protonolysis reaction SiHCl3(g) + CH3OH(g) → SiCl3OCH3(g) + H2(g) by PBE0-D3(BJ)//ωB97X-D3(BJ) → 298 K reaction enthalpy -97.7 kJ/mol
insertion channel of the gas-phase SiH2 + SiH2I2 reaction leading to SiH2ISiH2I by r2SCAN-D4//ωB97X-D3(BJ) → 298 K reaction enthalpy -258.1 kJ/mol